Computed values

Formula & System & Theory & Remark & E_a from the adsorbed reactant [eV] \\
\hline
reaction Ru(dmbd)* → Ru* + dmbd* on Ru(10-15) & dmbd: 2,3-dimethylbutadiene & optB88-vdW//rev-vdW-DF2 & the same calculation in rev-vdW-DF2 missed its lab check & 0.37 \\
bond scission of adsorbed COOH that gives CO2* and H* on molybdenum (321) & - & optB88-vdW//rev-vdW-DF2 & the same calculation in rev-vdW-DF2 missed its lab check & 0.63 \\